{"formula": "bixbyite Y₂O₃", "case": "Ca(Y)–V(O), charge 0, spin 1/2, on the Y site with 6 O at a mean 2.28 Å, about C1 symmetry, nucleus: Y with 5 O at 2.20 to 2.31 Å, 4.24 Å from the atom with the most spin", "xc": "PBEsol on HSE06 geometries", "remark": "the isotropic part lacks core polarization", "⁸⁹Y isotropic hyperfine coupling constant [MHz]": -74.9, "A_dip(⁸⁹Y) (A∥ = A_iso + 2A_dip) [MHz]": -4.44}